Simulation summary

L12 AgPt3 (Pm-3m)
functional: PW91
N(E) within ~0.2 eV of EF: 0.936 states/eV per atom
avg. Fermi velocity vF: 4.202 10⁵ m/s

ScB3N4 (Imm2), on the lattice of AlB3N4
functional: DFT (LDA)
N(E) within ~0.2 eV of EF: 0.197 states/eV per atom

Ta2NbN3 (P-6m2, no. 187), -1.6% axial strain in the [1-100] direction
functional: DFT-PBE
N(E) within ~0.2 eV of EF: 0.051 states/eV per atom
energy relative to the unstrained structure: 4.821 meV per atom
longitudinal stress in uniaxial tension (+) or compression (−): -8.883 GPa

CoAu2CuSn4 (P2/m, no. 10), +0.75% axial strain in the [001] direction
functional: DFT-r2SCAN
N(E) within ~0.2 eV of EF: 0.483 states/eV per atom
energy relative to the unstrained structure: 0.363 meV per atom
longitudinal stress in uniaxial tension (+) or compression (−): 0.727 GPa

TiNbC2 (R-3m, no. 166)
functional: revPBE
N(E) within ~0.2 eV of EF: 0.325 states/eV per atom
avg. Fermi velocity vF: 6.048 10⁵ m/s

PdAu2Sn (Fm-3m)
functional: DFT-PBEsol
N(E) within ~0.2 eV of EF: 0.457 states/eV per atom
avg. Fermi velocity vF: 7.695 10⁵ m/s

ordered W0.6Mo0.4 (C2/m, no. 12), -0.8% isotropic strain within the (001) plane
functional: DFT-PBEsol
N(E) within ~0.2 eV of EF: 0.522 states/eV per atom
energy relative to the unstrained structure: 3.735 meV per atom
average in-plane stress (σxx + σyy)/2 (tensile > 0): -4.673 GPa

NaHgH3 (Pm-3m, no. 221)
functional: DFT-r2SCAN
N(E) within ~0.2 eV of EF: 0.107 states/eV per atom

Al2NP (P-3m1, no. 164)
functional: DFT-r2SCAN
N(E) within ~0.2 eV of EF: 0.275 states/eV per atom
avg. Fermi velocity vF: 10.45 10⁵ m/s

SnGeSi2N4 (I-4)
functional: DFT-PBE
N(E) within ~0.2 eV of EF: 0.119 states/eV per atom

VWN2 (R-3m, no. 166)
functional: DFT-PBEsol
remark: doubtful
N(E) within ~0.2 eV of EF: 0.752 states/eV per atom
avg. Fermi velocity vF: 3.798 10⁵ m/s

Ga2ScAlO6 (P4/mmm, no. 123)
functional: LAK
N(E) within ~0.2 eV of EF: 0.505 states/eV per atom

Co3Pd2Ni3 (Pm)
functional: r²SCAN+rVV10
N(E) within ~0.2 eV of EF: 1.000 states/eV per atom
spin polarisation of the electronic states near the Fermi level: -71.62 %
maximum spin magnetic moment on a single atom: 2.082 μB

Pb2CuO3 (Immm)
functional: AM05
N(E) within ~0.2 eV of EF: 0.145 states/eV per atom

AgNi (P3m1, no. 156)
functional: WC
N(E) within ~0.2 eV of EF: 1.112 states/eV per atom
avg. Fermi velocity vF: 2.523 10⁵ m/s
spin polarisation of the electronic states near the Fermi level: -65.34 %
maximum spin magnetic moment on a single atom: 0.561 μB

ZnGeN2 (P-6m2, no. 187)
functional: DFT (LDA)
N(E) within ~0.2 eV of EF: 0.394 states/eV per atom
avg. Fermi velocity vF: 3.183 10⁵ m/s

Ti2VCu3 (P3m1, no. 156), pressure: 8 GPa
functional: DFT (LDA)
N(E) within ~0.2 eV of EF: 0.816 states/eV per atom

rutile VO2 (P42/mnm)
functional: DFT-r2SCAN
N(E) within ~0.2 eV of EF: 0.435 states/eV per atom
spin polarisation of the electronic states near the Fermi level: 100 %
maximum spin magnetic moment on a single atom: 1.106 μB

CuSn2 (Amm2, no. 38), pressure: 1.5 GPa
functional: SCAN
N(E) within ~0.2 eV of EF: 0.400 states/eV per atom

ordered CdS0.5Te0.5 (R-3m, no. 166)
functional: DFT-PBEsol
N(E) within ~0.2 eV of EF: 0.251 states/eV per atom
avg. Fermi velocity vF: 5.404 10⁵ m/s

ordered Hf0.5Ti0.5Si0.5Ge0.5 (Pmm2, no. 25), pressure: 4 GPa
functional: SCAN
N(E) within ~0.2 eV of EF: 0.466 states/eV per atom

HfRhGe (P-62m, no. 189), (0001)-plane biaxial strain: +2.25%, cell clamped out of plane
functional: DFT-r2SCAN
N(E) within ~0.2 eV of EF: 0.638 states/eV per atom
energy relative to the unstrained structure: 19.60 meV per atom
average in-plane stress (σxx + σyy)/2 (tensile > 0): 8.352 GPa

Hf2S (P63/mmc, no. 194)
functional: SCAN
N(E) within ~0.2 eV of EF: 0.379 states/eV per atom

MoFeGa (I4mm, no. 107), +3.6% axial strain in the [001] direction
functional: DFT-PBEsol
remark: doubtful
N(E) within ~0.2 eV of EF: 0.741 states/eV per atom
avg. Fermi velocity vF: 2.987 10⁵ m/s
energy relative to the unstrained structure: 5.286 meV per atom
longitudinal stress in uniaxial tension (+) or compression (−): 3.845 GPa

γ''-FeN
functional: DFT-r2SCAN
N(E) within ~0.2 eV of EF: 0.548 states/eV per atom
avg. Fermi velocity vF: 4.082 10⁵ m/s

ordered Ga0.25Al0.75P (Pmm2, no. 25)
functional: DFT-PBEsol
N(E) within ~0.2 eV of EF: 0.214 states/eV per atom

Zr4C3N (R-3m, no. 166), in the Ti4C3N lattice
functional: DFT-PBEsol
N(E) within ~0.2 eV of EF: 0.164 states/eV per atom

PdAu2In3 (R3m), at 2 GPa
functional: DFT-PBEsol
N(E) within ~0.2 eV of EF: 0.393 states/eV per atom

TaNb3C4 (C2/m), at 1.5 GPa
functional: revTPSS
N(E) within ~0.2 eV of EF: 0.357 states/eV per atom

ordered Ta0.5Nb0.5C (P-6m2, no. 187)
functional: PW91
N(E) within ~0.2 eV of EF: 0.839 states/eV per atom
avg. Fermi velocity vF: 3.279 10⁵ m/s

WP (P-6m2, no. 187)
functional: DFT-r2SCAN
N(E) within ~0.2 eV of EF: 0.366 states/eV per atom
avg. Fermi velocity vF: 6.978 10⁵ m/s

Pt3Zn3Ge2 (R3m, no. 160)
functional: DFT-PBE
N(E) within ~0.2 eV of EF: 0.388 states/eV per atom